pristine Ru(0001), C atom (in C2H6N; bonded to 3 H and N; one of 2 alike) of the adsorbed product of the step SiMe3* → SiMe2* + Me* (earlier: SiMe3(NMe2) dissociates at its bond to NMe2), at a coverage of 0.99/nm² / r²SCAN ΔSCF on r²SCAN+rVV10 geometries (remark: not checked against measurements; the product may have lower forms) / shift in carbon 1s binding energy, after adding the work function of the surface without adsorbate, from that of C bonded to 3 H and one N in N,N-dimethyltrimethylsilylamine vapour -0.86 eV / ΔBE_initial(C 1s) vs. C bonded to 3 H and N in Me3SiNMe2(g), with Φ of the adsorbate-free surface added 1.83 eV / C 1s XPS shift, final-state part (ref. C bonded to 3 H and 1 N in SiMe3(NMe2) gas, Φ of adsorbate-free surface added) -2.69 eV